With r²SCAN, we obtain for an O atom (bonded to 4 Zn; 3.26 Å from the defect) at an O vacancy (charge 0; the missing O was bonded to 1 In and 3 Zn; nearest metals Zn at 1.8 Å, Zn at 1.8 Å, Zn at 1.8 Å, In at 2.2 Å and Zn at 3.1 Å) in a-In-Zn-O (cation ratio In:Zn = 1:3) (remark: not checked against measurements; a learned potential made the glass; includes a lasting rearrangement of the glass; with the core hole its sign may differ) an initial-state O 1s binding energy relative to the average for oxygen in the defect-free film of -0.08 eV and a ΔEB(O 1s, initial state) with respect to the same site in the defect-free cell of -0.03 eV.

With r²SCAN, we obtain for an O atom (bonded to 4 In and 1 Zn; 3.76 Å from the defect) at an O vacancy holding one H (charge -1; as H on metal; the missing O was bonded to 2 Ga and 1 Zn; nearest metals Zn at 1.7 Å, Ga at 1.8 Å, Ga at 2.6 Å, Zn at 2.9 Å and In at 3.2 Å) in amorphous In-Ga-Zn oxide (In:Ga:Zn = 2:1:2) (remark: not checked against measurements; a learned potential made the glass; it may ionize in a larger cell; metals trap two of the electrons, and in HSE06 such forms are almost never as stable as charge +1; includes a lasting rearrangement of the glass; without the cell's charged background, about 0.2 eV higher per unit of positive charge; with the core hole its sign may differ) an initial-state O 1s binding energy relative to the average for oxygen in the defect-free film of -0.08 eV and a ΔEB(O 1s, initial state) with respect to the same site in the defect-free cell of 0.06 eV.

With r²SCAN, we obtain for an O atom (neighbours In at 2.12 Å (which has 4 O), In at 2.13 Å (5 O), In at 2.16 Å (5 O), Zn at 2.29 Å (4 O); 2.56 Å from the defect) at interstitial H (charge -1; as H on metal; nearest metals Zn at 1.6 Å, In at 2.0 Å, Zn at 3.2 Å, Zn at 3.3 Å and In at 3.7 Å) in low-density non-crystalline InGaZnO4 (mass density 5.53 g/cm³) (remark: not checked against measurements; a learned potential made the glass; usually not the lowest form at this charge; without the cell's charged background, about 0.2 eV higher per unit of positive charge; with the core hole its sign may differ) an initial-state O 1s binding energy relative to the average for oxygen in the defect-free film of -0.51 eV and a ΔEB(O 1s, initial state) with respect to the same site in the defect-free cell of -0.74 eV.

With r²SCAN, we obtain for an O atom (bonded to 2 In and 1 Ga; 3.28 Å from the defect) at an O vacancy holding one H (charge +1; as H on metal; the missing O was bonded to 1 In and 2 Ga; nearest metals Ga at 2.1 Å, In at 2.3 Å, Ga at 2.7 Å, Ga at 3.3 Å and In at 3.5 Å) in a-In-Ga-O (cation ratio In:Ga = 3:1) (remark: not checked against measurements; a learned potential made the glass; without the cell's charged background, about 0.2 eV higher per unit of positive charge; with the core hole its sign may differ) an initial-state O 1s binding energy relative to the average for oxygen in the defect-free film of -0.28 eV and a ΔEB(O 1s, initial state) with respect to the same site in the defect-free cell of 0.03 eV.

Calculations on an O atom (bonded to 3 In and 1 Ga; 2.92 Å from the defect) at interstitial H (charge -1; as a hydroxyl; nearest metals Zn at 2.3 Å, In at 2.6 Å, In at 2.7 Å, In at 3.0 Å and In at 3.0 Å) in a-InGaZnO (In:Ga:Zn = 2:1:1) with r²SCAN (remark: not checked against measurements; a learned potential made the glass; it may ionize in a larger cell; metals trap two of the electrons, and in HSE06 such forms are almost never as stable as charge +1; without the cell's charged background, about 0.2 eV higher per unit of positive charge; with the core hole its sign may differ) yield an initial-state O 1s binding energy relative to the average for oxygen in the defect-free film of 0.37 eV and a ΔEB(O 1s, initial state) with respect to the same site in the defect-free cell of 0.15 eV.

Calculations on an O atom (bonded to 4 In; 3.64 Å from the defect) at interstitial H (charge +1; as a hydroxyl; nearest metals In at 2.5 Å, In at 2.5 Å, In at 2.6 Å, In at 2.7 Å and In at 2.8 Å) in amorphous In2O3 with r²SCAN (remark: not checked against measurements; a learned potential made the glass; without the cell's charged background, about 0.2 eV higher per unit of positive charge; with the core hole its sign may differ) yield an initial-state O 1s binding energy relative to the average for oxygen in the defect-free film of 0.54 eV and a ΔEB(O 1s, initial state) with respect to the same site in the defect-free cell of 0.06 eV.

With r²SCAN, we obtain for an O atom (bonded to 1 In and 2 Ga; 3.57 Å from the defect) at interstitial H (charge +1; as a hydroxyl; nearest metals Zn at 2.4 Å, In at 2.5 Å, In at 2.8 Å, Ga at 2.9 Å and Zn at 2.9 Å) in amorphous In-Ga-Zn oxide (In:Ga:Zn = 1:3:2) (remark: not checked against measurements; a learned potential made the glass; without the cell's charged background, about 0.2 eV higher per unit of positive charge; with the core hole its sign may differ) an initial-state O 1s binding energy relative to the average for oxygen in the defect-free film of -0.61 eV and a ΔEB(O 1s, initial state) with respect to the same site in the defect-free cell of 0.12 eV.

With r²SCAN, we obtain for an O atom (bonded to 1 In, 1 Ga and 1 Zn; 2.74 Å from the defect) at an O vacancy (charge 0; the missing O was bonded to 2 In and 1 Zn; nearest metals In at 1.6 Å, In at 2.3 Å, Ga at 2.8 Å, Zn at 2.9 Å and Ga at 3.4 Å) in a-InGaZnO (In:Ga:Zn = 3:2:1) (remark: not checked against measurements; a learned potential made the glass; with the core hole its sign may differ) an initial-state O 1s binding energy relative to the average for oxygen in the defect-free film of -0.17 eV and a ΔEB(O 1s, initial state) with respect to the same site in the defect-free cell of 0.48 eV.

Calculations on an O atom (bonded to 2 In and 1 Ga; to 2 In and 2 Ga without the defect; 2.25 Å from the defect) at an O vacancy (charge 0; the missing O was bonded to 1 In and 2 Ga; nearest metals Ga at 1.6 Å, Ga at 1.8 Å, In at 2.2 Å, Ga at 3.2 Å and Ga at 3.5 Å) in a-In-Ga-O (cation ratio In:Ga = 1:2) with r²SCAN (remark: not checked against measurements; a learned potential made the glass; with the core hole its sign may differ) yield an initial-state O 1s binding energy relative to the average for oxygen in the defect-free film of -0.02 eV and a ΔEB(O 1s, initial state) with respect to the same site in the defect-free cell of 0.38 eV.

Calculations on an O atom (bonded to 1 In, 1 Ga and 2 Zn; 3.59 Å from the defect) at an O vacancy holding one H (charge -1; as H on metal; the missing O was bonded to 1 In and 2 Ga; nearest metals Ga at 1.4 Å, In at 1.9 Å, Ga at 2.1 Å, In at 3.4 Å and Ga at 3.5 Å) in amorphous In-Ga-Zn oxide (In:Ga:Zn = 1:4:1) with r²SCAN (remark: not checked against measurements; a learned potential made the glass; metals trap two of the electrons, and in HSE06 such forms are almost never as stable as charge +1; without the cell's charged background, about 0.2 eV higher per unit of positive charge; with the core hole its sign may differ) yield an initial-state O 1s binding energy relative to the average for oxygen in the defect-free film of -0.01 eV and a ΔEB(O 1s, initial state) with respect to the same site in the defect-free cell of 0.04 eV.

With r²SCAN, we obtain for an O atom (bonded to 3 Ga; 3.02 Å from the defect) at an O vacancy holding two H (charge +2; as one H on metal and a hydroxyl; the missing O was bonded to 3 Ga; nearest metals Ga at 1.8 Å, Ga at 1.8 Å, Ga at 2.6 Å, Ga at 3.1 Å and Ga at 3.5 Å) in amorphous Ga2O3 (a-Ga2O3) (remark: not checked against measurements; a learned potential made the glass; without the cell's charged background, about 0.2 eV higher per unit of positive charge; with the core hole its sign may differ) an initial-state O 1s binding energy relative to the average for oxygen in the defect-free film of 0.32 eV and a ΔEB(O 1s, initial state) with respect to the same site in the defect-free cell of 0.18 eV.

With r²SCAN, we obtain for an O atom (bonded to 1 In and 3 Zn; 3.36 Å from the defect) at an O vacancy (charge 0; the missing O was bonded to 1 In and 3 Zn; nearest metals Zn at 1.5 Å, Zn at 1.7 Å, Zn at 1.8 Å, In at 2.3 Å and Zn at 3.3 Å) in a-InGaZnO (In:Ga:Zn = 1:1:4) (remark: not checked against measurements; a learned potential made the glass; with the core hole its sign may differ) an initial-state O 1s binding energy relative to the average for oxygen in the defect-free film of 0.25 eV and a ΔEB(O 1s, initial state) with respect to the same site in the defect-free cell of 0.01 eV.

Calculations on an O atom (bonded to 2 In and 1 Zn; 2.41 Å from the defect) at interstitial H (charge -1; as a hydroxyl; nearest metals In at 2.6 Å, In at 2.6 Å, Ga at 2.7 Å, Zn at 2.8 Å and In at 3.1 Å) in a-InGaZnO (In:Ga:Zn = 3:1:2) with r²SCAN (remark: not checked against measurements; a learned potential made the glass; it may ionize in a larger cell; metals trap two of the electrons, and in HSE06 such forms are almost never as stable as charge +1; without the cell's charged background, about 0.2 eV higher per unit of positive charge; with the core hole its sign may differ) yield an initial-state O 1s binding energy relative to the average for oxygen in the defect-free film of -0.62 eV and a ΔEB(O 1s, initial state) with respect to the same site in the defect-free cell of 0.12 eV.

Calculations on an O atom (bonded to 4 Zn; 3.86 Å from the defect) at interstitial H (charge -1; as a hydroxyl; nearest metals Zn at 2.4 Å, Zn at 2.4 Å, Zn at 2.4 Å, Ga at 2.9 Å and Zn at 2.9 Å) in amorphous Ga-Zn oxide (Ga:Zn = 1:5) with r²SCAN (remark: not checked against measurements; a learned potential made the glass; metals trap two of the electrons, and in HSE06 such forms are almost never as stable as charge +1; without the cell's charged background, about 0.2 eV higher per unit of positive charge; with the core hole its sign may differ) yield an initial-state O 1s binding energy relative to the average for oxygen in the defect-free film of 0.49 eV and a ΔEB(O 1s, initial state) with respect to the same site in the defect-free cell of 0.62 eV.

With r²SCAN, we obtain for an O atom (bonded to 1 In and 2 Ga; 2.77 Å from the defect) at an O vacancy holding one H (charge -1; as H on metal; the missing O was bonded to 1 In and 3 Ga; nearest metals Ga at 1.5 Å, Ga at 2.1 Å, Ga at 2.1 Å, In at 2.3 Å and In at 3.5 Å) in a-In-Ga-O (cation ratio In:Ga = 1:5) (remark: not checked against measurements; a learned potential made the glass; metals trap two of the electrons, and in HSE06 such forms are almost never as stable as charge +1; without the cell's charged background, about 0.2 eV higher per unit of positive charge; with the core hole its sign may differ) an initial-state O 1s binding energy relative to the average for oxygen in the defect-free film of -0.19 eV and a ΔEB(O 1s, initial state) with respect to the same site in the defect-free cell of -0.12 eV.

With r²SCAN, we obtain for an O atom (bonded to 1 In and 2 Ga; 2.42 Å from the defect) at an O vacancy holding one H (charge -1; as H on metal; the missing O was bonded to 3 In and 1 Ga; nearest metals Ga at 1.7 Å, In at 2.4 Å, In at 2.6 Å, In at 2.9 Å and In at 3.4 Å) in amorphous In-Ga-Zn oxide (In:Ga:Zn = 3:1:1) (remark: not checked against measurements; a learned potential made the glass; it may ionize in a larger cell; metals trap two of the electrons, and in HSE06 such forms are almost never as stable as charge +1; includes a lasting rearrangement of the glass; without the cell's charged background, about 0.2 eV higher per unit of positive charge; with the core hole its sign may differ) an initial-state O 1s binding energy relative to the average for oxygen in the defect-free film of -0.24 eV and a ΔEB(O 1s, initial state) with respect to the same site in the defect-free cell of -0.46 eV.